DFT results

* gas-phase reaction MoF → Mo + F: a collision-limit estimate on ωB97M(2)//PBE0-D3(BJ) (remark: not checked against measurements) log10 of an upper bound on the high-pressure rate constant in s⁻¹ (200 °C) -37.0, log10 of an upper bound on the high-pressure rate constant in s⁻¹ (300 °C) -28.0, log10 of an upper bound on the high-pressure rate constant in s⁻¹ (400 °C) -21.6
* magnesium–manganese neutral-atom pair in isolation, head-on impact, CM-frame energies, lowest electronic state obtained: scalar-relativistic CCSD(T) (remark: not checked against measurements; less sure, as one determinant describes the pair poorly) distance of closest approach (at 1 eV) 2.423 Å, distance of closest approach (at 3 eV) 2.013 Å, distance of closest approach (at 10 eV) 1.508 Å, distance of closest approach (at 30 eV) 1.176 Å, distance of closest approach (at 100 eV) 0.893 Å
* amorphous SiO2 with 4.1 OH per 100 Å² of surface, reaction O-H* + Ti(NMe2)4 → O-Ti(NMe2)3* + HNMe2 (Ti(NMe2)4 = tetrakis(dimethylamido)titanium) at a full inhibitor layer of bis(dimethylamino)dimethylsilane (bound by SiMe2(NMe2)2 + H* → SiC4H12N* + C2H7N; 2.1 per nm²), less one molecule per cell,, 1.45 nm² periodic slab, gas held at 10 Pa: transition-state theory on r²SCAN+rVV10 (remark: not checked against measurements; one patch of a glass that a learned potential made; the reference layer relaxed to a lower form; the slab has a lower form; with estimated vibrations) log10 of the net rate per site in s⁻¹, ignoring competing reactions (150 °C) 4.1, log10 of the net rate per site in s⁻¹, ignoring competing reactions (250 °C) 3.0, log10 of the net rate per site in s⁻¹, ignoring competing reactions (350 °C) 2.1
* Ruddlesden–Popper (RP) compound Ca2TiO4, 0% biaxially strained (001) film, orthorhombic Pbca, axes as in the undistorted Ruddlesden-Popper cell, a ≤ b: LDA (remark: the same calculation in r2SCAN+rVV10 missed its lab check; r2SCAN+rVV10 missed a lab check of how strain shifts anatase's soft mode) soft-mode frequency along a 125 cm-1, soft-mode frequency along b 125 cm-1, soft-mode frequency along c 272 cm-1, soft-mode share of the ionic permittivity along a 0.25, soft-mode share of the ionic permittivity along b 0.25, soft-mode share of the ionic permittivity along c 0.13
* the gas-phase dissociative electron attachment e⁻ + AsH3 → AsH2⁻ + H: ωB97M-V//ωB97X-D3(BJ) (remark: not checked against measurements) thermochemical threshold energy at 0 K 1.91 eV
* near-interface oxygen vacancy in a-SiO2/a-InGaZnO4, structural model 2, distance to interface 1 = 1.7 Å, in a-SiO2, Si coordination number 2: TASK (remark: one site in one model; shallow levels aren't counted; includes a wider rearrangement of the stack) stable charge with the Fermi level at the VBM of amorphous InGaZnO4 2 e, stable charge with the Fermi level at the CBM of amorphous InGaZnO4 0.00 e
* Pb2ZrTiO6 (R3m), interstitial Mo: HSE06 (remark: a lower state may be missing; less sure for a partly filled d or f shell; the host's gap is unsure; this method missed its lab check) transition level above valence band (+1/0) 3.15 eV, transition level below conduction band (+1/0) 0.78 eV
* the gas-phase dissociative electron attachment e⁻ + YCl2(OEt) → YCl(OEt)⁻ + Cl: B2GP-PLYP-D3(BJ)//ωB97X-D3(BJ) (remark: not checked against measurements) thermochemical threshold energy at 0 K 4.17 eV
* step in which adsorbed CH2CHCHCHO and adsorbed O react to give adsorbed CH2CHCHCO and adsorbed OH on Rh(111): rev-vdW-DF2 C-H distance in the transition state (breaking bond) 1.45 Å, H-O distance in the transition state (forming bond) 1.36 Å, magnitude of the transition state's imaginary frequency (rigid slab) 1590 cm-1, net Bader charge on the adsorbate in the transition state -1.03 e, zero-point correction to the forward barrier -0.17 eV
* rutile TiO2 with 2 Al for Ti and 2 Sb for Ti in 8 formula units, lowest arrangement found, stress-free, space group Cmmm, the ideal rutile cell's axes a ≤ b: LDA (remark: the same calculation in r2SCAN+rVV10 missed its lab check; undoped rutile TiO2 comes out much too soft) soft-mode frequency along a 200 cm-1, soft-mode frequency along b 200 cm-1, soft-mode frequency along c 137 cm-1, soft-mode share of the ionic permittivity along a 0.16, soft-mode share of the ionic permittivity along b 0.16, soft-mode share of the ionic permittivity along c 0.68
* gas-phase reaction PMe2(iBu) → PMe2 + iBu: a collision-limit estimate on ωB97M-V//PBE0-D3(BJ) (remark: not checked against measurements) log10 of an upper bound on the high-pressure rate constant in s⁻¹ (200 °C) -13.5, log10 of an upper bound on the high-pressure rate constant in s⁻¹ (300 °C) -7.6, log10 of an upper bound on the high-pressure rate constant in s⁻¹ (400 °C) -3.5
* hexagonal SiC (P63mc), Sn substituting for Si at the 90° Si-core basal Shockley partial, 4H polytype, Burgers vector 1/3⟨1-100⟩, line along ⟨11-20⟩, glide plane (0001), core structure: glide set, with the double-period reconstruction, one defect per 12.3 Å of line: HSE06 on r²SCAN geometries (remark: not checked against measurements) most stable charge state (at the core, Fermi level at mid-gap) 0.00 e, most stable charge state (in the bulk, Fermi level at mid-gap) 0.00 e
* the gas-phase dissociation GaH3(thf)⁻ (in loosely held pieces) → GaH2(thf)⁻ (as loosely held pieces) + H, thf: tetrahydrofuran: ωB97M-V//ωB97X-D3(BJ) (remark: not checked against measurements; the ion is at best metastable; a dipole-bound anion wouldn't show in this basis) dissociation energy at 0 K 2.45 eV
* the gas-phase ligand exchange SiCl4 + SiH4 → SiHCl3 + SiH3Cl: PW6B95-D3(BJ)//ωB97X-D3(BJ) (remark: not checked against measurements) activation enthalpy at 298 K (from separated reactants, singlet path) 176.6 kJ/mol
* non-crystalline In–Ga–Zn oxide with [In]:[Ga]:[Zn] = 4:1:1, H atom (neighbours Zn at 1.99 Å (which has 4 O), In at 2.21 Å (4 O); nearest O at 2.35 and 2.38 Å) with the most spin in its sphere at interstitial H (charge 0; as H on metal; nearest metals Zn at 2.0 Å, In at 2.2 Å, Zn at 2.6 Å, In at 2.8 Å and In at 3.1 Å): HSE06 on r²SCAN geometries (remark: a learned potential made the glass; the structure isn't a minimum in HSE06; this form is never the stable one in HSE06) isotropic ¹H hyperfine coupling 1116 MHz, principal ¹H hyperfine value (smallest in size) 1113 MHz, principal ¹H hyperfine value (middle in size) 1115 MHz, principal ¹H hyperfine value (largest in size) 1120 MHz
* C2H2* dissociation to 2 CH* on the Co/Si termination of CoSi(100): optB88-vdW//rev-vdW-DF2 (remark: the same calculation in rev-vdW-DF2 missed its lab check) activation barrier from the adsorbed reactant 1.35 eV, energy of the transition state relative to the gas-phase reactant -0.58 eV